First-principles data

With r2SCAN+rVV10, we obtain for a surface Zr atom (bonded to 6 O, and to O of the adsorbate; 1.3 Å below the adsorbate-free surface's top heavy atom) beside intact adsorbed CF3COOH on bare monoclinic-phase ZrO2 (-111) substrate (coverage = 0.75/nm2) (remark: at best metastable, as a reacted form is lower; a bond of the surface opens) a shortest bond length Zr-O of 2.03 Å, a longest bond length Zr-O of 2.21 Å and a bond length Zr-O (to the adsorbate) of 2.28 Å.